First-principles data

AgAl3 (space group Cmmm) | PBE (remark: doubtful) | average v_F 10.81 10⁵ m/s
RbCd2BO3F2 (space group No. 155) | PBE | ρ 3.457 g/cm3 | mean nearest-neighbour distance 1.911 Å | unit-cell parameter a 5.246 Å | c 24.62 Å | mean distance between the cadmium site and the 4 closest atoms 2.175 Å
CdNTe3 (space group No. 12) | PBE+D3(BJ) | mean distance between the nitrogen site and the 4 closest atoms 2.338 Å
SnPbSi2O8 (space group No. 44) | MACE-MPA-0 (machine-learned potential) | formation energy -1.92 eV atom⁻¹
NaTl-type LiCd (space group Fd-3m) | WC | frequency of the lowest Γ-point optical mode (negative values denote imaginary frequencies) 131.1 cm⁻¹
Pb2ZrNbO6 (space group No. 123) | SevenNet-0 (machine-learned potential) | mean atomic volume 14.4 Å³/atom
HfZr2Ti2N5 (space group R-3m), +2% uniaxial strain along [0001] | PET-OMAD-S (machine-learned potential) | ΔE vs. the undeformed cell 3.488 meV per atom | uniaxial tensile stress (negative in compression) 5.374 GPa
CrCS (space group No. 31), +1.6% (001) biaxial strain, out-of-plane dimension fixed | PBEsol | electronic DOS in a window of about ±0.2 eV centered on the Fermi energy 0.672 states/eV per atom | ΔE vs. the undeformed cell 5.504 meV per atom | average in-plane stress (tensile positive) 4.706 GPa